Q: What does rev-vdW-DF2 give for the reaction TaF* → Ta* + F* on Al-terminated Al3Ta(110) precovered with 9.3 C per nm² (1.4 nm² cell) (remark: the layer has a lower arrangement that the search missed; the barrier may be too high, as the path starts above the reactants' lowest state; the saddle has no imaginary mode on a rigid slab; the surface itself rearranges; counts from the reactant's rearranged layer; the top may be too high, as its layer is in a higher form than the reactant's; the search may have missed a lower arrangement of the layer; may include a further rebuilding of the surface; the barrier may be too low, as DFT didn't follow the whole path)?
A: The dTS(Ta-F), breaking bond is 3.64 Å and the ZPE(TS) − ZPE(reactant state) is -0.01 eV.